| crystal | case | method | remark | net Ru growth per cycle (100 °C) [atoms/nm²] | net Ru growth per cycle (200 °C) [atoms/nm²] | net Ru growth per cycle (300 °C) [atoms/nm²] | net Ru growth per cycle (400 °C) [atoms/nm²] |
|---|---|---|---|---|---|---|---|
| thermal Ru ALD on Ru(10$\bar{1}$5) using sequential pulses of (ethylbenzene)(1,3-butadiene)Ru(0), O$_{3}$ and H$_{2}$ | doses: 10 Pa for 2 s then 100 Pa for 10 s then 100 Pa for 10 s, with 5 s purges, PhEt: ethylbenzene | a mean-field microkinetic model on optB88-vdW//rev-vdW-DF2 (worse than guessing on published processes) | this model missed its lab check; every site acts as a step edge in the model; the precursor already loosens a ligand as it lands; the model has no sink for the precursor's carbon, so any that stays limits growth; self-limited growth; growth that counts as self-limited may still rise with the dose | 25 | 5.2 | 5.2 | 3.1 |